Calculated properties

Q: What does ωB97M-V//r2SCAN+rVV10 give for dichlorodimethylsilane adsorbed on amorphous HfO2 with 6.7×10¹⁴ OH/cm² (1.19 nm² cell) (remark: not checked against measurements; includes a rearrangement of the surface; one patch of a glass that a learned potential made; the adsorbed molecule has a nearly broken bond)?
A: The molecular adsorption energy (negative if bound) is -0.95 eV.